First-principles data

F at the Σ5 (310)[001] symmetric tilt grain boundary in bcc Mo, one solute atom per 0.78 nm² / RPBE (remark: only its sign in r2SCAN was checked against measurements) / change in Griffith work of interfacial separation per solute atom (Rice-Wang, negative if embrittling), solute kept at the site where cleavage finds it -3.51 eV